compound	theory	remark	harmonic free energy of adsorption at 10 Pa (200 °C) [eV]	harmonic free energy of adsorption at 10 Pa (300 °C) [eV]	harmonic free energy of adsorption at 10 Pa (400 °C) [eV]
adsorbed MoO2F on Mo(321)	RPBE//rev-vdW-DF2	the same calculation in rev-vdW-DF2 missed its lab check on binding energies	-3.21	-2.92	-2.62